Formula  Case  Functional  Remark  Result
SiO2(101) surface (α-cristobalite) bearing 4.9 OH/nm² as single silanols  reaction O-WF5* + NH3 → O-WF4(NH2)* + HF (co-reactant's ligand exchange; following O-H* + WF6 → O-WF5* + HF; the grafted W is bonded to one O of the surface), periodic surface cell, 1.63 nm²  HSE06-D3(BJ)//r2SCAN+rVV10  r2SCAN+rVV10 missed its lab check on barriers; a higher saddle may lie on the way; a lower path may exist  ΔE‡ (from the adsorbed state) 1.06 eV; ΔE‡ measured from the infinitely separated reactants 0.33 eV; ΔE‡_rev (referenced to an intermediate) 0.48 eV
otherwise clean Si(001)-2×1  reaction Cl* + H* → HCl(g) (recombinative desorption) at the two atoms of one dimer (Ge-Cl and Ge-H), 2.36 nm² cell  rev-vdW-DF2//r2SCAN+rVV10  r2SCAN+rVV10 missed its lab check on barriers  activation energy barrier (E_a) 1.43 eV; backward barrier from the adsorbed products 0.07 eV; overall activation energy, largest rise from any state to a later one, with desorption included 1.66 eV
Si(100)-(2×1) with H-Si-Si-H surface dimers  reaction Si-H* + SiMe3Cl → Si-Cl* + SiHMe3 (ligand's swap with surface hydrogen), periodic surface cell, 1.18 nm²  r2SCAN+rVV10  not checked against measurements; the saddle covers only part of the step  ΔE‡ (from the adsorbed state) 1.62 eV; ΔE‡ measured from the infinitely separated reactants 1.32 eV; backward barrier from the adsorbed products 1.37 eV; overall activation energy, largest rise from any state to a later one, with desorption included 1.62 eV
β-Si3N4(0001) substrate with reactive-site densities of 6.0 NH2/nm² and 6.0 NH/nm²  reaction N-H* + Si2Cl6 → N-SiCl3* + SiHCl3 (first ligand exchange; SiCl3 = trichlorosilyl), periodic surface cell, 1.50 nm²  ωB97M-V//r2SCAN+rVV10  r2SCAN+rVV10 missed its lab check on barriers; a higher saddle may lie on the way; other bonds change too  ΔE‡ (from the adsorbed state) 1.27 eV; overall activation energy, largest rise from any state to a later one, with desorption included 1.27 eV
F-covered Ru(0001) (4.0 F atoms per nm² on the terrace)  etch step *RuF + *F → RuF2(g) (the Ru is an adatom, and takes F from the terrace), 1.01 nm^2 surface supercell  r2SCAN+rVV10  not checked against measurements  forward activation energy 0.54 eV; backward barrier from the adsorbed product state 0.21 eV
hydroxylated m-ZrO2(-111) surface (4.5 bridging OH/nm²)  reaction O-H* + HfCpCl3 → O-HfCl3* + CpH (HfCpCl3 = trichloro(cyclopentadienyl)hafnium), simulation cell cross-section 1.33 nm²  ωB97M-V//r2SCAN+rVV10  r2SCAN+rVV10 missed its lab check on barriers; a higher saddle may lie on the way; includes a rearrangement of the surface  barrier height measured from the adsorbed state 1.39 eV
AlN(0001), with NH2 on three in four of the top Al atoms and NH3 on the rest  reaction MoCl5 → MoCl4(NH)* + Cl* (in which its Mo-Cl bond parts, with what it took from the surface in brackets), 1.00 nm² cell  rev-vdW-DF2//r2SCAN+rVV10  r2SCAN+rVV10 missed its lab check on barriers; includes a surface proton's move; other bonds change too; the polar slab has an unscreened field  barrier height measured from the adsorbed state 1.47 eV
amorphous HfO2 with 6.7 F per nm²  ligand transfer F* + HI → I* + HF, which hands I to a top Hf atom (originally bonded to 5 F and 1 O), 1.19 nm² cell  rev-vdW-DF2//r2SCAN+rVV10  r2SCAN+rVV10 missed its lab check on barriers; one patch of a glass that a learned potential made; the barrier may be largely the molecule's release from another site; the products lie above the transition state; the saddle covers only part of the step; the surface is metastable, as it has a lower form  barrier height measured from the adsorbed state 0.65 eV; relative energy of the transition state, with the separated reactants as zero 0.15 eV; overall energy barrier, desorption included (largest energy rise from any state to any later state) 0.82 eV
W(110)-(2×1)-O surface (0.5 ML, threefold hollow sites)  reaction Hf(NMe2)4 → Hf(NMe2)3* + NMe2* (dissociative adsorption), periodic surface cell, 1.13 nm²  r2SCAN+rVV10  this method missed its lab check on barriers; a higher saddle may lie on the way; a lower path may exist; crowded by its periodic images; the saddle covers only a later part of the step  E_act, measured from the start of the reaction coordinate 0.03 eV; ΔE‡ measured from the infinitely separated reactants -3.02 eV; reverse reaction barrier 0.26 eV; overall energy barrier (largest rise from any state to a later one) 0.03 eV
bare Cu(111)  reaction MeSO3H → O3SMe* + H* (by O-H scission; MeSO3H = methanesulfonic acid), 0.88 nm² cell  optB88-vdW//r2SCAN+rVV10  r2SCAN+rVV10 missed its lab check on barriers  barrier height measured from the adsorbed state 0.48 eV; transition-state level, with the zero of energy at the separated reactants -0.10 eV